First-principles data

## gaseous SnCl(NH2)2, name: diamidochlorotin
binary-encounter-Bethe (BEB) theory on G0W0 levels//ωB97X-D3(BJ) results
remark: this method missed its lab check
peak total electron-impact ionization cross section: 13.4 Å²

## c-elemental silicon, pair made of a substitutional Au impurity and a substitutional Ga impurity, net magnetization 2 μB (q = 0), 1 μB (q = -1)
HSE06 results
remark: the spin is unsure
mass-weighted displacement ΔQ between the charge states (0/-1): 2.40 amu^½ Å
largest displacement of an atom between the charge states (0/-1): 0.12 Å

## an antiparallel bilayer of GaSe-type AlS on GaS in AbbA BaaB stacking, sites lettered from the bottom, anions in capitals, strained to a common lattice
HSE06 on r2SCAN+rVV10 geometries results
remark: not checked against measurements
valence band maximum relative to the vacuum above (at 0.20 of the way from Γ to K): -6.544 eV
share of the valence band maximum on layer 1 from the bottom: 55 %
share of the valence band maximum on layer 2 from the bottom: 45 %
conduction band minimum relative to the vacuum above (at M): -3.957 eV
share of the conduction band minimum on layer 1 from the bottom: 10 %
share of the conduction band minimum on layer 2 from the bottom: 90 %

## amorphous oxide with a metal composition of In:Ga:Zn = 2:2:1, O atom (neighbours Zn at 1.96 Å (which has 4 O), Zn at 1.97 Å (4 O), In at 2.18 Å (6 O), In at 2.23 Å (5 O)), pristine structure from quench run 5, 1 eV line broadening, absolute energy scale set by the measured peak of ZnO
r2SCAN with a full core hole results
remark: such values missed their lab check; a learned potential made the glass
onset of the O K-edge absorption (where the cross-section reaches 0.25 Mb): 532.04 eV
centroid of the O K-edge absorption (over 528 to 548 eV): 538.33 eV
peak energy of the O K-edge absorption (1st of 2 peaks): 533.8 eV
peak energy of the O K-edge absorption (2nd of 2 peaks): 536.3 eV

## the reaction CH3CH2OH* → CH3CH2O* + H* on Mo(110) precovered with 1.7 C6H6 per nm², 1.75 nm² cell
rev-vdW-DF2 results
remark: this method missed its lab check on clean surfaces' barriers; any barrier to entering the layer is left out
energy of the transition state relative to the gas-phase reactant: -0.63 eV

## reaction Ru(acac)2(CO)2* → Ru(acac)2(CO)* + CO* on Ru(10-15) precovered with 1.2 acac per nm², 1.69 nm² cell, acac: acetylacetonate
optB88-vdW//rev-vdW-DF2 results
remark: the same calculation in rev-vdW-DF2 missed its lab check on clean surfaces' barriers; any barrier to entering the layer is left out
energy of the transition state relative to the gas-phase reactant: -2.59 eV

## polar orthorhombic (Pca21) HfO2 with Al on 12.5% of the cation sites and W on 6.25% of the cation sites, stress-free, one quasi-random Hf26Al4W2O64 cell, uniform polarization reversal with the polar and spacer layers swapping roles
PBEsol results
remark: not checked against measurements
switching barrier: 15.8 meV per formula unit
energy of the reversed state relative to the start, with the dopants left in place: -22.9 meV per formula unit
spontaneous polarization (half the charge switched along c): 37.7 μC/cm²

## clean β-Mo2N-structure W2N(001), tetragonal phase, ordered monolayer of the amine C4H11N (R-NH2 → RNH2*, R = butyl)
BEEF-vdW on rev-vdW-DF2 geometries results
remark: this kind of calculation missed its lab check
packing density with the lowest energy per molecule (out of 3.64 and 5.46): 3.64 molecules/nm²